Calculated properties

| Compound | Space group | Method | Result |
|---|---|---|---|
| AmB<sub>4</sub>O<sub>7</sub> | Pmn2<sub>1</sub> | DFT (r2SCAN) | ΔE to next VB (same spin) 0.00 eV |
| K<sub>2</sub>IrTe<sub>3</sub>O<sub>12</sub> | C2/m | DFT (r2SCAN) | ΔE to next VB (same spin) 0.19 eV |
| Sr<sub>2</sub>Mn<sub>2</sub>OSe<sub>2</sub>F<sub>2</sub> | I4/mmm | DFT (r2SCAN) | ΔE to next VB (same spin) 0.58 eV |
| Tl<sub>3</sub>LaPu<sub>2</sub>Te<sub>6</sub> | C2/m | r2SCAN+rVV10 | ΔE to next VB (same spin) 0.03 eV |
| Ba<sub>6</sub>Ru<sub>3</sub>O<sub>12</sub>Cl<sub>2</sub> | P-3m1 | DFT (r2SCAN) | ΔE to next VB (same spin) 0.01 eV |
| NiMnTi2O6 | R3 | r2SCAN+U | ΔE to next VB (same spin) 0.08 eV |
| Li<sub>6</sub>CoFe(CO<sub>3</sub>)<sub>2</sub>(PO<sub>4</sub>)<sub>2</sub> | Pm | r2SCAN+U | ΔE to next VB (same spin) 1.04 eV |
| CsMnHP<sub>3</sub>O<sub>10</sub> | C2 | r2SCAN+U | ΔE to next VB (same spin) 0.92 eV |
| LiSrLa<sub>3</sub>MnO<sub>8</sub> | Amm2 | r2SCAN+U | ΔE to next VB (same spin) 0.10 eV |
| Ca<sub>2</sub>AlMoO<sub>5</sub> | Cc | r2SCAN+U | ΔE to next VB (same spin) 0.39 eV |
| Na<sub>2</sub>CePrS<sub>4</sub> | P2/m | DFT (r2SCAN) | ΔE to next VB (same spin) 1.91 eV; energy offset to the valence-band maximum of the other spin channel 1.96 eV |
| sodium iron trifluoride | Cmcm | r2SCAN+U | ΔE to next VB (same spin) 1.81 eV |
| Ra2Fe2OSe2F2 | I4/mmm | DFT (r2SCAN) | ΔE to next VB (same spin) 0.11 eV |
| manganese selenite | P2<sub>1</sub>/c | r2SCAN+U | ΔE to next VB (same spin) 0.19 eV |
| Cs<sub>3</sub>Na<sub>2</sub>VF<sub>9</sub> | C2/m | r2SCAN+U | ΔE to next VB (same spin) 0.37 eV; energy offset to the valence-band maximum of the other spin channel 0.42 eV |
| LaBiZnFeO<sub>6</sub> | Pc | r2SCAN+U | ΔE to next VB (same spin) 0.00 eV |